Calculated properties

With DFT (PBEsol), we obtain for Zr2Nb2Ge3 [#12] a volume per atom of 18.0 Å³/atom.

Calculations on cesium hexafluoroiridate(IV) [#164] with SevenNet-l3i5 (machine-learned potential) yield an elastic modulus C44 of 3.02 GPa, a ν_VRH of 0.376, a polycrystalline longitudinal elastic wave velocity v_l of 2.076 km/s, a v_t (polycrystal) of 0.927 km/s and a Debye temperature Θ_D from the average sound velocity of 114.7 K.